r2SCAN meta-GGA predicts that Sr₂YSnO₆ (strontium yttrium tin oxide) [P2₁/c] has a bare plasma frequency ωpl of 0.73 eV, a root-mean-square Fermi velocity of 0.82 ×10⁵ m/s, an electrical resistivity times electron MFP of 81.7 ×10⁻¹⁶ Ω m², a lowest plasma frequency ωp of 0.58 eV, a maximum plasma energy ħω_p of 0.86 eV and a ρλ along the most favorable axis of 65.5 ×10⁻¹⁶ Ω m².
r2SCAN meta-GGA predicts that the La-Pt-Al compound La₂Pt₃Al₅ [Cmc2₁] has a bare plasma frequency ωpl of 2.90 eV, a root-mean-square Fermi velocity of 3.33 ×10⁵ m/s, an electrical resistivity times electron MFP of 21.7 ×10⁻¹⁶ Ω m², a lowest plasma frequency ωp of 1.49 eV, a maximum plasma energy ħω_p of 4.30 eV and a ρλ along the most favorable axis of 10.8 ×10⁻¹⁶ Ω m².
r2SCAN meta-GGA predicts that the Ti-Mn-Co compound TiMn₅Co₆ [Immm] has a bare plasma frequency ωpl of 3.15 eV, a root-mean-square Fermi velocity of 2.62 ×10⁵ m/s, an electrical resistivity times electron MFP of 15.6 ×10⁻¹⁶ Ω m², a lowest plasma frequency ωp of 2.92 eV, a maximum plasma energy ħω_p of 3.36 eV and a ρλ along the most favorable axis of 13.9 ×10⁻¹⁶ Ω m².
r2SCAN meta-GGA predicts that LaMnRuGe₂ (lanthanum manganese ruthenium germanide) [I-4m2] has a bare plasma frequency ωpl of 3.24 eV, a root-mean-square Fermi velocity of 4.90 ×10⁵ m/s, an electrical resistivity times electron MFP of 23.5 ×10⁻¹⁶ Ω m², a lowest plasma frequency ωp of 2.99 eV, a maximum plasma energy ħω_p of 3.69 eV and a ρλ along the most favorable axis of 18.2 ×10⁻¹⁶ Ω m².
r2SCAN meta-GGA predicts that BaCu6P2 [P4/mmm] has a bare plasma frequency ωpl of 4.43 eV, a root-mean-square Fermi velocity of 6.49 ×10⁵ m/s, an electrical resistivity times electron MFP of 17.9 ×10⁻¹⁶ Ω m², a lowest plasma frequency ωp of 3.65 eV, a maximum plasma energy ħω_p of 4.77 eV and a ρλ along the most favorable axis of 15.7 ×10⁻¹⁶ Ω m².
r2SCAN+rVV10 gives TaNiSe₂ (tantalum nickel selenide) [P2₁/c] a bare plasma frequency ωpl of 1.76 eV, a root-mean-square Fermi velocity of 3.00 ×10⁵ m/s, an electrical resistivity times electron MFP of 50.6 ×10⁻¹⁶ Ω m², a lowest plasma frequency ωp of 1.09 eV, a maximum plasma energy ħω_p of 2.57 eV and a ρλ along the most favorable axis of 25.4 ×10⁻¹⁶ Ω m².
r2SCAN meta-GGA gives Ag7Au3In2 [Cmmm] a bare plasma frequency ωpl of 6.76 eV, a root-mean-square Fermi velocity of 10.9 ×10⁵ m/s, an electrical resistivity times electron MFP of 12.4 ×10⁻¹⁶ Ω m², a lowest plasma frequency ωp of 6.67 eV, a maximum plasma energy ħω_p of 6.86 eV and a ρλ along the most favorable axis of 12.2 ×10⁻¹⁶ Ω m².
r2SCAN+rVV10 gives Ba₂Pd₃SnSb₄ (barium palladium tin antimonide) [P-4m2] a bare plasma frequency ωpl of 3.12 eV, a root-mean-square Fermi velocity of 5.55 ×10⁵ m/s, an electrical resistivity times electron MFP of 30.2 ×10⁻¹⁶ Ω m², a lowest plasma frequency ωp of 1.50 eV, a maximum plasma energy ħω_p of 3.67 eV and a ρλ along the most favorable axis of 22.4 ×10⁻¹⁶ Ω m².
r2SCAN+rVV10 predicts that monoclinic Cr5Te8 [C2/m] has a bare plasma frequency ωpl of 2.33 eV, a root-mean-square Fermi velocity of 4.27 ×10⁵ m/s, an electrical resistivity times electron MFP of 41.7 ×10⁻¹⁶ Ω m², a lowest plasma frequency ωp of 2.23 eV, a maximum plasma energy ħω_p of 2.52 eV and a ρλ along the most favorable axis of 34.1 ×10⁻¹⁶ Ω m².
r2SCAN meta-GGA predicts that Mg12RuIn6 [R-3] has a bare plasma frequency ωpl of 3.58 eV, a root-mean-square Fermi velocity of 5.46 ×10⁵ m/s, an electrical resistivity times electron MFP of 22.3 ×10⁻¹⁶ Ω m², a lowest plasma frequency ωp of 3.54 eV, a maximum plasma energy ħω_p of 3.66 eV and a ρλ along the most favorable axis of 21.6 ×10⁻¹⁶ Ω m².
r2SCAN meta-GGA predicts that CaCu₂Sb₂ (calcium copper antimonide) [P4/nmm] has a bare plasma frequency ωpl of 4.87 eV, a root-mean-square Fermi velocity of 9.15 ×10⁵ m/s, an electrical resistivity times electron MFP of 20.2 ×10⁻¹⁶ Ω m², a lowest plasma frequency ωp of 2.05 eV, a maximum plasma energy ħω_p of 5.79 eV and a ρλ along the most favorable axis of 14.6 ×10⁻¹⁶ Ω m².
r2SCAN+rVV10 predicts that Sr₃La₃YTe₈ (strontium lanthanum yttrium telluride) [R-3m] has a bare plasma frequency ωpl of 2.65 eV, a root-mean-square Fermi velocity of 5.41 ×10⁵ m/s, an electrical resistivity times electron MFP of 38.2 ×10⁻¹⁶ Ω m², a lowest plasma frequency ωp of 2.57 eV, a maximum plasma energy ħω_p of 2.69 eV and a ρλ along the most favorable axis of 37.9 ×10⁻¹⁶ Ω m².
r2SCAN meta-GGA predicts that the Mg-Zr-Pd-Cu compound MgZrPdCu [F-43m] has a bare plasma frequency ωpl of 4.99 eV, a root-mean-square Fermi velocity of 4.65 ×10⁵ m/s and an electrical resistivity times electron MFP of 9.79 ×10⁻¹⁶ Ω m².
r2SCAN+rVV10 gives K₂InSb (potassium indium antimonide) [Pbcm] a bare plasma frequency ωpl of 0.23 eV, a root-mean-square Fermi velocity of 1.32 ×10⁵ m/s, a lowest plasma frequency ωp of 0.13 eV and a maximum plasma energy ħω_p of 0.27 eV.
r2SCAN meta-GGA predicts that the Sc-Rh-Al compound Sc₂RhAl [P4/mmm] has a bare plasma frequency ωpl of 4.32 eV, a root-mean-square Fermi velocity of 4.89 ×10⁵ m/s, an electrical resistivity times electron MFP of 13.6 ×10⁻¹⁶ Ω m², a lowest plasma frequency ωp of 4.08 eV, a maximum plasma energy ħω_p of 4.76 eV and a ρλ along the most favorable axis of 12.4 ×10⁻¹⁶ Ω m².
r2SCAN+rVV10 predicts that Tl3Ce3VSe8 [R-3m] has a bare plasma frequency ωpl of 0.12 eV, a root-mean-square Fermi velocity of 0.11 ×10⁵ m/s, an electrical resistivity times electron MFP of 476 ×10⁻¹⁶ Ω m², a lowest plasma frequency ωp of 0.05 eV, a maximum plasma energy ħω_p of 0.14 eV and a ρλ along the most favorable axis of 352 ×10⁻¹⁶ Ω m².